LAK run on LiAg2NbS4 (space group P-42m, No. 111) finished: E_form = -0.9 eV atom⁻¹
DFT-PBEsol run on Zn3PI3 (space group Pm, No. 6), -3.6% uniaxial strain along [100], other dimensions held (remark: without LO-TO splitting) finished: highest Γ-point phonon frequency = 392 cm-1
AM05 run on CrNi3Zn2 (space group P4/mmm, No. 123), on the lattice of MoNi3Zn2 finished: near-Fermi-level density of states (DOS, window half-width ≈ 0.2 eV) = 0.739 states/eV per atom
DFT-HSE06 run on YCuPdIn (space group F-43m, No. 216) finished: E_form = -0.7 eV atom⁻¹
SevenNet-0 (machine-learned potential) run on SrBe2PAs (space group I4mm, No. 107) (remark: without LO-TO splitting) finished: highest Γ-point phonon frequency = 512 cm-1
DFT-PBEsol run on HgGa4P4S (space group R3m, No. 160) (remark: without LO-TO splitting) finished: highest Γ-point phonon frequency = 379 cm-1
DFT-HSE06 run on Ag2NaAsSe4 (space group I-4) (remark: doubtful) finished: harmonic average of the effective mass of holes over crystal directions = 1.231 m0
r²SCAN+D3(BJ) run on Ti3Sn2S5Se5 (space group P3m1), at 4 GPa (remark: without LO-TO splitting) finished: highest Γ-point phonon frequency = 373 cm-1
DFT-PBEsol run on BGa4P4Sb (space group R3m, No. 160) finished: compression modulus = 82 GPa
DFT-PBEsol run on KHS (space group P21/m, No. 11), -2.4% biaxial strain in the (001) plane finished: strain energy per atom = 3.535 meV per atom, average in-plane stress (tensile positive) = -1.128 GPa
DFT-HSE06 run on WInO4 (space group P21/c), -1.2% uniaxial strain along [100] finished: average volume per atom = 12 Å³/atom
DFT-PBEsol run on Hf3Si2 (space group P4/mbm, No. 127), +1% biaxial strain in the (001) plane finished: near-Fermi-level density of states (DOS, window half-width ≈ 0.2 eV) = 0.690 states/eV per atom, strain energy per atom = 2.560 meV per atom, average in-plane stress (tensile positive) = 2.448 GPa